Computed values

amorphous InGaZnO4, O atom (neighbours Ga at 1.88 Å (which has 4 O), In at 2.06 Å (5 O), In at 2.10 Å (5 O); 2.52 Å from the defect) at an O vacancy holding one H (charge -1; as H on metal; the missing O was bonded to 1 In, 1 Ga and 1 Zn; nearest metals In at 1.9 Å, Ga at 2.1 Å, Zn at 2.1 Å, Ga at 2.8 Å and Ga at 3.2 Å)
functional: r2SCAN ΔSCF
remark: not checked against measurements; a learned potential made the glass; it may ionize in a larger cell; metals trap two of the electrons, and in HSE06 such forms are almost never as stable as charge +1; without the cell's charged background, about 0.2 eV higher per unit of positive charge
ΔBE(O 1s) relative to the O mean in the defect-free film: 0.01 eV

alpha-quartz silica (#154), Cu interstitial (Cu_i), charge +1, atom: O with 2 Si at 1.66 to 1.67 Å and 1 Cu at 1.91 Å, 1.9 Å from the defect
functional: r2SCAN ΔSCF
remark: such values missed their lab check
O 1s core-level binding energy shift from the defect-free crystal: 1.83 eV
initial-state contribution to the O 1s core-level shift relative to the perfect crystal: 2.14 eV
final-state term of the O 1s CLS (referenced to the defect-free bulk): -0.31 eV

α-Al2O3 (0001) (hydroxylated, bridging OH: 15.3 nm⁻²), O atom (in C8H10O2Ru; bonded to C; one of 2 alike) of the adsorbed product of the step Ru(dmbd)(CO)3 → Ru(dmbd)(CO)2* + CO (dmbd = 2,3-dimethylbutadiene), coverage 0.73 per nm²
functional: r2SCAN ΔSCF on r2SCAN+rVV10 geometries
remark: not checked against measurements; the product may have lower forms
core-level O 1s binding-energy shift (relative to O bonded to C in gaseous Ru(dmbd)(CO)3): -1.47 eV
initial-state part of the O 1s shift (relative to O bonded to C in gaseous Ru(dmbd)(CO)3): -0.67 eV
final-state (screening) part of the O 1s shift (relative to O bonded to C in gaseous Ru(dmbd)(CO)3): -0.80 eV

amorphous HfO2 on amorphous SiO2, O atom (bonded to 3 Hf at 2.02 to 2.21 Å; 2.0 Å from the defect's centre; 3.5 Å into the amorphous HfO2 from the interface) at an O vacancy (charge 0; 2.7 Å into the amorphous HfO2 from the interface) in a stack
functional: r2SCAN ΔSCF on HSE06 geometries
remark: atoms' shifts narrowly missed their lab check; one small model of the interface
ΔE_B(O 1s) relative to the same atom in the defect-free system: 0.12 eV

amorphous In-Ga-Zn-O (In:Ga:Zn = 1:1:4), O atom (neighbours Ga at 1.85 Å (which has 4 O), Zn at 2.01 Å (4 O), Zn at 2.01 Å (5 O), Zn at 2.03 Å (4 O)), defect-free, quenched sample 4
functional: r2SCAN ΔSCF
remark: not checked against measurements; a learned potential made the glass
ΔBE(O 1s) relative to the O mean in the defect-free film: 0.59 eV

amorphous In-Ga-Zn oxide (In:Ga:Zn = 5:1:3), O atom (of a hydroxyl; neighbours Ga at 1.96 Å (which has 4 O), In at 2.27 Å (6 O), In at 2.30 Å (6 O); H at 1.001 Å; 1.0 Å from the defect) at interstitial H (charge +1; as a hydroxyl; nearest metals Zn at 2.4 Å, In at 2.6 Å, Ga at 2.6 Å, In at 2.8 Å and In at 3.1 Å)
functional: HSE06 ΔSCF on r2SCAN geometries
remark: a learned potential made the glass; without the cell's charged background, about 0.2 eV higher per unit of positive charge
ΔBE(O 1s) relative to the O mean in the defect-free film: 1.68 eV

amorphous In-Ga-Zn-O (In:Ga:Zn = 4:1:1), O atom (neighbours Ga at 1.83 Å (which has 5 O), In at 2.09 Å (6 O), In at 2.18 Å (5 O)), defect-free, quenched sample 3
functional: r2SCAN ΔSCF
remark: not checked against measurements; a learned potential made the glass
ΔBE(O 1s) relative to the O mean in the defect-free film: -0.28 eV